Simulation summary

[transition-state theory on optB88-vdW//r2SCAN+rVV10] bare W(110), (cyclopentadienyl)tris(dimethylamido)hafnium adsorbed on a full inhibitor layer of aniline (bound by aniline → C6H6N* + ½ H2; 2.7 per nm²), 1.48 nm² cell (remark: not checked against measurements; with estimated vibrations): Arrhenius E_a for molecular desorption at 250 °C = 1.01 eV, log10 of the first-order rate constant for molecular desorption in s⁻¹ at 150 °C = 7.1, log10 of the first-order rate constant for molecular desorption in s⁻¹ at 250 °C = 9.4, log10 of the first-order rate constant for molecular desorption in s⁻¹ at 350 °C = 11.0
[r2SCAN+rVV10] amorphous HfO₂ surface with an OH density of 6.7 nm⁻², reaction Hf(NMe2)4 → HfC8H24N4(H)* (in which the surface's O-H bond parts, with what it took from the surface in brackets; Hf(NMe2)4 = tetrakis(dimethylamido)hafnium) at a full inhibitor layer of pinacolborane (bound by HBpin + H* → BC6H12O2* + H2; 3.3 per nm²), less one molecule per cell,, simulation cell cross-section 1.19 nm² (remark: one patch of a glass that a learned potential made): reacting N-H distance at the transition state = 1.35 Å, reacting O-H distance at the transition state = 1.20 Å
[transition-state theory on r2SCAN+rVV10] TiN(111) capped by 1 ML O in the next-layer N positions, with one in three O bearing H, dicarbonyl(cyclopentadienyl)cobalt adsorbed, surface cell area 0.93 nm², p = 10 Pa (remark: not checked against measurements): log10 θ_mol,eq (fractional, non-reactive) at 250 °C = -5.2
[transition-state theory on rev-vdW-DF2//r2SCAN+rVV10] amorphous Al₂O₃ surface with an OH density of 7.2 nm⁻², reaction O-[C10H23Si]* + MoO2Cl2 → O-MoOCl2(O[C10H23Si])* at a full inhibitor layer of (dimethylamino)dimethyl(octyl)silane (bound by SiMe2(nOct)(NMe2) + H* → SiC10H23* + C2H7N; 2.7 per nm²), surface cell area 1.11 nm², p = 10 Pa (remark: not checked against measurements; an unconfirmed saddle; one patch of a glass that a learned potential made; the slab has a lower form; with estimated vibrations): log10 of the first-order rate constant for reaction of the adsorbed species, in s⁻¹, at 400 °C = 0.1
[optB88-vdW//r2SCAN+rVV10] amorphous Si₃N₄ with F and NH surface densities of 4.3 and 4.3 nm⁻², respectively, reaction N-H* + Mo(PhEt)2 → N-Mo(PhEt)(PhEt·H)* (Mo(PhEt)2 = bis(ethylbenzene)molybdenum), simulation cell cross-section 1.16 nm² (remark: r2SCAN+rVV10 missed its lab check on barriers; a lower path may exist; a structure isn't fully relaxed; its edge-sharing tetrahedra may be unusually reactive; one patch of a glass that a learned potential made; the slab has a lower form): saddle-point energy relative to the isolated reactants = 0.88 eV
[r2SCAN+rVV10] amorphous SiO₂ surface with an OH density of 4.1 nm⁻², (1,3-cyclohexadiene)(methylcyclopentadienyl)iridium adsorbed, simulation cell cross-section 1.45 nm² (remark: not checked against measurements; one patch of a glass that a learned potential made; the slab has a lower form): energy of molecular adsorption, with negative values meaning bound = -1.14 eV
[transition-state theory on r2SCAN+rVV10] clean (0001) facet of Ru, tris(dimethylamino)silane adsorbed on a full inhibitor layer of butanethiol (bound by BuSH → C4H9S* + ½ H2; 5.7 per nm²), less one molecule per cell,, simulation cell cross-section 1.57 nm² (remark: not checked against measurements; with estimated vibrations): log10 of the first-order rate constant for molecular desorption in s⁻¹ at 150 °C = 12.5
[transition-state theory on r2SCAN+rVV10] clean (111) facet of Cu, reaction HfI4 → HfI3* + I* at a full inhibitor layer of acetic acid (bound by AcOH → C2H3O2* + ½ H2; 6.7 per nm²), less one molecule per cell,, surface cell area 1.48 nm², p = 10 Pa (remark: not checked against measurements; from a constrained structure, not a true saddle; the inhibitors move aside, over an unknown barrier; the top may be a constrained point on the way into the layer; with estimated vibrations): lg(r_net / s⁻¹) per site, competing pathways excluded, T = 150 °C = 0.1, lg(r_net / s⁻¹) per site, competing pathways excluded, T = 250 °C = -0.1, lg(r_net / s⁻¹) per site, competing pathways excluded, T = 350 °C = -0.3